DFT results

transition-state theory on optB88-vdW//r2SCAN+rVV10 run on OH-terminated amorphous SiO2 (4.1 OH nm⁻²), reaction [C6H4N3]* + Hf(NMe2)4 → NMe2* + [C6H4N3]Hf(NMe2)3 (Hf(NMe2)4 = tetrakis(dimethylamido)hafnium) at a full inhibitor layer of benzotriazole (bound by benzotriazole + OH* → C6H4N3* + H2O; 2.1 per nm²), surface cell area 1.45 nm², p = 10 Pa (remark: not checked against measurements; an unconfirmed saddle; one patch of a glass that a learned potential made; the slab has a lower form; with estimated vibrations) finished: log10(r_net / s⁻¹) per site at 150 °C, competing reactions neglected = -2.5, log10(r_net / s⁻¹) per site at 250 °C, competing reactions neglected = -2.9, log10(r_net / s⁻¹) per site at 350 °C, competing reactions neglected = -3.2